First-principles data

ωB97M-V/SMD//B3LYP-D4 with 12 explicit outer waters plus a DLPNO-CCSD(T) correction found without them predicts that H⁺ release from aqueous [Au(C6H5N3)(H2O)]⁺ to form dissolved [Au(C6H4N3)(H2O)] (ligand, in any protonation state: benzotriazole) (remark: the same calculation in ωB97M-V/SMD missed its lab check; the method's mean absolute error on like measurements is 1.9 log units) has a pKa at 25 °C of 2.2.

r2SCAN-D4/SMD//B3LYP-D4 with no outer waters and a literature proton hydration energy predicts that the reaction [Fe(C2H7NO)(H2O)4]²⁺ ⇌ [Fe(C2H7NO)(OH)(H2O)2]⁺ + H2O + H⁺ in aqueous solution (ligand, in any protonation state: ethanolamine) (remark: the same calculation in ωB97M-V/SMD missed its lab check; the method's mean absolute error on like measurements is 4.0 log units) has a pKa at 25 °C of 8.0.

ωB97M-V/SMD//B3LYP-D4 with 12 explicit outer waters plus a DLPNO-CCSD(T) correction found without them predicts that the ionization equilibrium [Ta(C2H3O2)2(OH)3] + H2O ⇌ H⁺ + [TaO(C2H3O2)2(OH)2(H2O)]⁻ in water (ligand, in any protonation state: acetate) (remark: the same calculation in ωB97M-V/SMD missed its lab check; the method's mean absolute error on like measurements is 1.9 log units) has a pKa at 25 °C of -0.4.

ωB97M-V/SMD//B3LYP-D4 with no outer waters and a literature proton hydration energy gives the dissociation equilibrium [Zr(H3SiO4)(OH)(H2O)6]²⁺ ⇄ H⁺ + [Zr(H3SiO4)(OH)2(H2O)3]⁺ + 2 H2O in aqueous medium (ligand, in any protonation state: silicate) (remark: this method missed its lab check; the method's mean absolute error on like measurements is 4.1 log units) a pKa at 25 °C of -6.3 and a standard Gibbs energy of reaction at 25 °C of -35.9 kJ/mol.

ωB97M-V/SMD//B3LYP-D4 with 12 explicit outer waters plus a DLPNO-CCSD(T) correction found without them predicts that the solution-phase equilibrium [Sn(C2H6O7P2)(OH)(H2O)]⁻ ⇄ [Sn(C2H4O7P2)(H2O)2]²⁻ + H⁺ (solvent: water) (ligand, in any protonation state: 1-hydroxyethane-1,1-diphosphonate) (remark: the same calculation in ωB97M-V/SMD missed its lab check; the method's mean absolute error on like measurements is 1.9 log units) has a pKa at 25 °C of -0.5.

PBE0-D3(BJ)/SMD//B3LYP-D4 with 12 explicit outer waters predicts that H⁺ release from aqueous [Au(C3H4N2)(H2O)]⁺ to form dissolved [Au(C3H4N2)(OH)] (ligand, in any protonation state: imidazole) (remark: the same calculation in ωB97M-V/SMD missed its lab check; the method's mean absolute error on like measurements is 2.2 log units) has a pKa at 25 °C of 4.0.

ωB97M-V/SMD//B3LYP-D4 with 12 explicit outer waters predicts that the dissociation of aqueous [Hf(C3H2O4)(H2O)6]²⁺ into [Hf(C3H2O4)(OH)(H2O)5]⁺ and H⁺ (ligand, in any protonation state: malonate) (remark: this method missed its lab check; the method's mean absolute error on like measurements is 1.6 log units) has a pKa at 25 °C of 3.1 and a standard Gibbs energy of reaction at 25 °C of 17.5 kJ/mol.

PBE0-D3(BJ)/SMD//B3LYP-D4 with no outer waters and a literature proton hydration energy gives H⁺ release from aqueous [Sn(C6H5O2)(H2O)2]⁺ to form dissolved [Sn(C6H4O2)(H2O)2] (ligand, in any protonation state: catecholate) (remark: the same calculation in ωB97M-V/SMD missed its lab check; the method's mean absolute error on like measurements is 4.1 log units) a pKa at 25 °C of 0.2.

ωB97M-V/C-PCM//B3LYP-D4 with no outer waters and a literature proton hydration energy gives the deprotonation of [TeF(OH)3(H2O)] in water to give [TeOF(OH)2]⁻, H2O and H⁺ (remark: the same calculation in ωB97M-V/SMD missed its lab check) a pKa at 25 °C of 6.1.

r2SCAN-D4/SMD//B3LYP-D4 with 12 explicit outer waters gives the aqueous equilibrium [WO2(C3H3O4)2(H2O)] ⇌ [WO2(C3H3O4)2(OH)]⁻ + H⁺ (ligand, in any protonation state: malonate) (remark: the same calculation in ωB97M-V/SMD missed its lab check; the method's mean absolute error on like measurements is 2.6 log units; a species often fell apart among outer waters) a pKa at 25 °C of 0.7.

DLPNO-CCSD(T)/CBS//B3LYP-D4 plus ωB97M-V/SMD solvation with no outer waters and a literature proton hydration energy predicts that the reaction [Co(C3H3O4)(H2O)5]²⁺ ⇌ [Co(C3H2O4)(H2O)4]⁺ + H2O + H⁺ in aqueous solution (ligand, in any protonation state: malonate) (remark: the same calculation in ωB97M-V/SMD missed its lab check; the method's mean absolute error on like measurements is 4.4 log units) has a pKa at 25 °C of -9.2.

DLPNO-CCSD(T)/CBS//B3LYP-D4 plus ωB97M-V/SMD solvation with no outer waters and a literature proton hydration energy gives the dissociation of aqueous [Sc(NO3)(H2O)5]²⁺ into [Sc(NO3)(OH)(H2O)4]⁺ and H⁺ (ligand, in any protonation state: nitrate) (remark: the same calculation in ωB97M-V/SMD missed its lab check; the method's mean absolute error on like measurements is 4.4 log units) a pKa at 25 °C of 2.2.

ωB97M-V/C-PCM//B3LYP-D4 with no outer waters and a literature proton hydration energy gives the dissociation equilibrium [Hg(C2H7NO)(H2O)3]²⁺ ⇄ H⁺ + [Hg(C2H7NO)(OH)]⁺ + 2 H2O in aqueous medium (ligand, in any protonation state: ethanolamine) (remark: the same calculation in ωB97M-V/SMD missed its lab check) a pKa at 25 °C of -6.1.

ωB97M-V/SMD//B3LYP-D4 with 12 explicit outer waters gives the aqueous equilibrium [Y(C3H2O4)(H2O)5]⁺ ⇌ [Y(C3H2O4)(OH)(H2O)4] + H⁺ (ligand, in any protonation state: malonate) (remark: this method missed its lab check; the method's mean absolute error on like measurements is 1.6 log units) a pKa at 25 °C of 9.8 and a standard Gibbs energy of reaction at 25 °C of 56.0 kJ/mol.

DLPNO-CCSD(T)/CBS//B3LYP-D4 plus ωB97M-V/SMD solvation with no outer waters and a literature proton hydration energy predicts that the aqueous reaction [Ag(C2O4)(H2O)2]⁻ → [Ag(C2O4)(OH)]²⁻ + H2O + H⁺ (ligand, in any protonation state: oxalate) (remark: the same calculation in ωB97M-V/SMD missed its lab check; the method's mean absolute error on like measurements is 4.4 log units) has a pKa at 25 °C of 11.9.

r2SCAN-D4/SMD//B3LYP-D4 with no outer waters and a literature proton hydration energy gives the deprotonation of [As(C4H4O6)(OH)] to [As(C4H3O6)(OH)]⁻ and H⁺ in aqueous solution (ligand, in any protonation state: L-tartrate) (remark: the same calculation in ωB97M-V/SMD missed its lab check; the method's mean absolute error on like measurements is 4.0 log units) a pKa at 25 °C of 2.1.

PBE0-D3(BJ)/SMD//B3LYP-D4 with 12 explicit outer waters predicts that the dissociation of aqueous [Y(C2H3O2)(H2O)6]²⁺ into [Y(C2H3O2)(OH)(H2O)5]⁺ and H⁺ (ligand, in any protonation state: acetate) (remark: the same calculation in ωB97M-V/SMD missed its lab check; the method's mean absolute error on like measurements is 2.2 log units) has a pKa at 25 °C of 6.6.

ωB97M-V/SMD//B3LYP-D4 with 12 explicit outer waters predicts that H⁺ release from aqueous [Co(C6H6O7)(H2O)3]⁺ to form dissolved [Co(C6H5O7)(H2O)3] (ligand, in any protonation state: citrate) (remark: this method missed its lab check; the method's mean absolute error on like measurements is 1.6 log units; a species may have a lower form) has a pKa at 25 °C of 0.1 and a standard Gibbs energy of reaction at 25 °C of 0.5 kJ/mol.